DFT results

amorphous InGaZnO_x (In/Ga/Zn molar ratio 5/1/6), Zn atom (bonded to 4 O; 3.26 Å from the defect) at interstitial H (charge -1; as a hydroxyl; nearest metals Zn at 2.4 Å, Zn at 2.5 Å, In at 2.7 Å, Zn at 2.9 Å and Zn at 3.3 Å) / LAK on r²SCAN geometries (remark: such values missed their lab check; a learned potential made the glass; it may ionize in a larger cell; metals trap two of the electrons, and in HSE06 such forms are almost never as stable as charge +1) / quadrupole coupling C_Q of ⁶⁷Zn -23.3 MHz
amorphous InGaZnO_x (In/Ga/Zn molar ratio 5/1/3), Zn atom (bonded to 4 O at 1.94 to 2.04 Å), defect-free, quenched sample 2 / LAK on r²SCAN geometries (remark: such values missed their lab check; a learned potential made the glass) / quadrupole coupling C_Q of ⁶⁷Zn 18.2 MHz
a-InGaZnO4 (low density, 5.24 g/cc), Zn atom (bonded to 5 O; 3.96 Å from the defect) at interstitial H (charge -1; as H on metal; nearest metals Ga at 1.6 Å, Ga at 2.5 Å, In at 2.7 Å, Ga at 3.2 Å and Ga at 3.8 Å) / HSE06 on r²SCAN geometries (remark: such values missed their lab check; a learned potential made the glass; usually not the lowest form at this charge) / quadrupole coupling C_Q of ⁶⁷Zn 16.4 MHz
amorphous InGaZnO_x (In/Ga/Zn molar ratio 3/1/2), Zn atom (bonded to 4 O at 1.90 to 2.00 Å), defect-free, quenched sample 1 / DFT (r2SCAN) (remark: such values missed their lab check; a learned potential made the glass) / quadrupole coupling C_Q of ⁶⁷Zn -20.2 MHz / field-gradient asymmetry η 0.87
amorphous In-Ga-Zn oxide (In:Ga:Zn = 1:1:2), Zn atom (bonded to 4 O; 3.68 Å from the defect) at an O vacancy (charge 0; the missing O was bonded to 2 Ga and 1 Zn; nearest metals Ga at 1.4 Å, Ga at 1.4 Å, Zn at 2.1 Å, In at 3.1 Å and Zn at 3.2 Å) / HSE06 on r²SCAN geometries (remark: such values missed their lab check; a learned potential made the glass) / quadrupole coupling C_Q of ⁶⁷Zn 18.2 MHz
amorphous In-Zn oxide (In:Zn = 1:3), Zn atom (bonded to 4 O at 1.97 to 2.10 Å), defect-free, quenched sample 3 / HSE06 on r²SCAN geometries (remark: such values missed their lab check; a learned potential made the glass) / quadrupole coupling C_Q of ⁶⁷Zn 16.7 MHz
amorphous In-Zn mixed oxide with a molar In-to-Zn ratio of 1:5, Zn atom (bonded to 4 O; 2.54 Å from the defect) at interstitial H (charge -1; as a hydroxyl; nearest metals Zn at 2.3 Å, Zn at 2.4 Å, Zn at 2.4 Å, Zn at 2.5 Å and In at 2.8 Å) / HSE06 on r²SCAN geometries (remark: such values missed their lab check; a learned potential made the glass; it may ionize in a larger cell; metals trap two of the electrons, and in HSE06 such forms are almost never as stable as charge +1; the sign means little, as η is near 1) / quadrupole coupling C_Q of ⁶⁷Zn -18.2 MHz
amorphous In-Ga-Zn oxide (In:Ga:Zn = 1:1:4), Zn atom (bonded to 4 O; 2.64 Å from the defect) at interstitial H (charge +1; as a hydroxyl; nearest metals Zn at 2.3 Å, Zn at 2.4 Å, Zn at 2.4 Å, In at 2.5 Å and Zn at 2.6 Å) / DFT (r2SCAN) (remark: such values missed their lab check; a learned potential made the glass; includes a lasting rearrangement of the glass) / quadrupole coupling C_Q of ⁶⁷Zn 27.2 MHz / field-gradient asymmetry η 0.72
amorphous In-Zn mixed oxide with a molar In-to-Zn ratio of 1:1, Zn atom (bonded to 4 O at 1.94 to 2.05 Å), defect-free, quenched sample 2 / r²SCAN with semicore states (remark: such values missed their lab check; a learned potential made the glass; the sign means little, as η is near 1) / quadrupole coupling C_Q of ⁶⁷Zn 15.7 MHz
amorphous In-Zn mixed oxide with a molar In-to-Zn ratio of 1:2, Zn atom (bonded to 4 O at 1.92 to 2.02 Å), defect-free, quenched sample 1 / LAK on r²SCAN geometries (remark: such values missed their lab check; a learned potential made the glass) / quadrupole coupling C_Q of ⁶⁷Zn 30.0 MHz
amorphous InGaZnO_x (In/Ga/Zn molar ratio 1/3/2), Zn atom (bonded to 5 O; 3.70 Å from the defect) at an O vacancy holding one H (charge +1; as H on metal; the missing O was bonded to 1 In and 2 Ga; nearest metals Ga at 1.9 Å, Ga at 1.9 Å, In at 2.7 Å, Zn at 3.4 Å and In at 3.5 Å) / DFT (r2SCAN) (remark: such values missed their lab check; a learned potential made the glass) / quadrupole coupling C_Q of ⁶⁷Zn -30.8 MHz / field-gradient asymmetry η 0.80
amorphous Ga-Zn mixed oxide with a molar Ga-to-Zn ratio of 1:5, Zn atom (bonded to 4 O; 3.87 Å from the defect) at interstitial H (charge -1; as a hydroxyl; nearest metals Zn at 2.4 Å, Zn at 2.4 Å, Zn at 2.4 Å, Ga at 2.9 Å and Zn at 2.9 Å) / DFT (r2SCAN) (remark: such values missed their lab check; a learned potential made the glass; metals trap two of the electrons, and in HSE06 such forms are almost never as stable as charge +1) / quadrupole coupling C_Q of ⁶⁷Zn 39.4 MHz / field-gradient asymmetry η 0.39
amorphous In-Zn mixed oxide with a molar In-to-Zn ratio of 5:1, Zn atom (neighbours O at 2.01, 2.09 and 2.13 Å; H at 1.76 and 1.85 Å; nearest metal Zn at 2.88 Å; 1.74 Å from the defect) at an O vacancy holding two H (charge 0; as two H on metals; the missing O was bonded to 4 In and 1 Zn; nearest metals Zn at 1.7 Å, In at 2.4 Å, In at 2.6 Å, In at 2.7 Å and In at 2.7 Å) / DFT (r2SCAN) (remark: such values missed their lab check; a learned potential made the glass) / quadrupole coupling C_Q of ⁶⁷Zn -14.7 MHz / field-gradient asymmetry η 0.71
amorphous InGaZnO_x (In/Ga/Zn molar ratio 4/2/3), Zn atom (bonded to 4 O; 3.86 Å from the defect) at an O vacancy holding two H (charge 0; as two H on metals; the missing O was bonded to 3 In; nearest metals In at 1.9 Å, In at 2.2 Å, In at 2.3 Å, Zn at 2.9 Å and Zn at 3.2 Å) / LAK on r²SCAN geometries (remark: such values missed their lab check; a learned potential made the glass) / quadrupole coupling C_Q of ⁶⁷Zn -29.5 MHz
amorphous InGaZnO_x (In/Ga/Zn molar ratio 1/2/1), Zn atom (bonded to 4 O at 1.93 to 2.10 Å), defect-free, quenched sample 3 / LAK on r²SCAN geometries (remark: such values missed their lab check; a learned potential made the glass) / quadrupole coupling C_Q of ⁶⁷Zn 21.5 MHz